{"compound": "LiN", "space_group": "Immm, #71", "method": "DFT-r2SCAN", "Tc with μ* = 0.10 [K]": 0.11, "Tc with μ* = 0.16 [K]": 0.00}
{"compound": "LaPt2B", "space_group": "P6222", "method": "DFT-r2SCAN", "Tc with μ* = 0.10 [K]": 0.00, "Tc with μ* = 0.16 [K]": 0.00}
{"compound": "Nb5N6", "space_group": "P63/mcm", "method": "DFT-r2SCAN", "Tc with μ* = 0.10 [K]": 27, "Tc with μ* = 0.16 [K]": 19}
{"compound": "ThAu2Al2", "space_group": "P4/nmm", "method": "DFT-r2SCAN", "Tc with μ* = 0.10 [K]": 0.13, "Tc with μ* = 0.16 [K]": 0.00}
{"compound": "MgAgAu2", "space_group": "I4/mmm, #139", "method": "DFT-r2SCAN", "Tc with μ* = 0.10 [K]": 0.00, "Tc with μ* = 0.16 [K]": 0.00}
{"compound": "PtSi", "space_group": "Cmcm, #63", "method": "PBEsol + spin-orbit coupling", "Tc with μ* = 0.10 [K]": 0.00, "Tc with μ* = 0.16 [K]": 0.00}
{"compound": "B27 TiSi", "method": "DFT-r2SCAN", "Tc with μ* = 0.10 [K]": 0.00, "Tc with μ* = 0.16 [K]": 0.00}
{"compound": "LaPtSi2", "space_group": "Cmcm, #63", "method": "PBEsol + spin-orbit coupling", "Tc with μ* = 0.10 [K]": 0.46, "Tc with μ* = 0.16 [K]": 0.00}
{"compound": "Heusler ScPd2Sn", "space_group": "Fm-3m", "method": "DFT-r2SCAN", "Tc with μ* = 0.10 [K]": 3.5, "Tc with μ* = 0.16 [K]": 2.0}
{"compound": "YNiSi", "space_group": "Pnma, #62", "method": "DFT-r2SCAN", "Tc with μ* = 0.10 [K]": 1.4, "Tc with μ* = 0.16 [K]": 0.32}
{"compound": "Mg3Pt2Au", "space_group": "P4/mmm, #123", "method": "PBEsol + spin-orbit coupling", "Tc with μ* = 0.10 [K]": 0.00, "Tc with μ* = 0.16 [K]": 0.00}
{"compound": "LaZnSn", "space_group": "P63/mmc", "method": "DFT-r2SCAN", "Tc with μ* = 0.10 [K]": 0.00, "Tc with μ* = 0.16 [K]": 0.00}
{"compound": "B19 WIr", "space_group": "Pmma", "method": "PBEsol + spin-orbit coupling", "Tc with μ* = 0.10 [K]": 0.93, "Tc with μ* = 0.16 [K]": 0.14}
{"compound": "BaSr2Al2Sn2", "space_group": "Immm, #71", "method": "PBEsol + spin-orbit coupling", "Tc with μ* = 0.10 [K]": 0.00, "Tc with μ* = 0.16 [K]": 0.00}
{"compound": "Y2CuGa3", "space_group": "P3m1, #156", "method": "DFT-r2SCAN", "Tc with μ* = 0.10 [K]": 0.00, "Tc with μ* = 0.16 [K]": 0.00}
{"compound": "A15 Nb3Pt", "space_group": "Pm-3n, #223", "method": "DFT-r2SCAN", "Tc with μ* = 0.10 [K]": 29, "Tc with μ* = 0.16 [K]": 24}
{"compound": "ZrGeTe", "space_group": "P4/nmm, #129", "method": "DFT-r2SCAN", "Tc with μ* = 0.10 [K]": 0.00, "Tc with μ* = 0.16 [K]": 0.00}
{"compound": "Hf4CN3", "space_group": "Pm-3m, #221", "method": "DFT-r2SCAN", "Tc with μ* = 0.10 [K]": 7.8, "Tc with μ* = 0.16 [K]": 3.7}
{"compound": "BaSrPd2In4", "space_group": "Amm2, #38", "method": "DFT-r2SCAN", "Tc with μ* = 0.10 [K]": 0.14, "Tc with μ* = 0.16 [K]": 0.00}
{"compound": "ZrHg3", "space_group": "Pm-3m, #221", "method": "DFT-r2SCAN", "Tc with μ* = 0.10 [K]": 2.3, "Tc with μ* = 0.16 [K]": 1.1}
{"compound": "Zr2Pd2CuAgIn2", "space_group": "P-4m2, #115", "method": "DFT-r2SCAN", "Tc with μ* = 0.10 [K]": 0.20, "Tc with μ* = 0.16 [K]": 0.00}
{"compound": "BaAuAl2", "space_group": "Cmcm, #63", "method": "PBEsol + spin-orbit coupling", "Tc with μ* = 0.10 [K]": 0.43, "Tc with μ* = 0.16 [K]": 0.00}
{"compound": "L12 ScAl3", "space_group": "Pm-3m", "method": "DFT-r2SCAN", "Tc with μ* = 0.10 [K]": 0.00, "Tc with μ* = 0.16 [K]": 0.00}
{"compound": "Nb3SiC", "space_group": "Cmcm, #63", "method": "DFT-r2SCAN", "Tc with μ* = 0.10 [K]": 2.2, "Tc with μ* = 0.16 [K]": 0.54}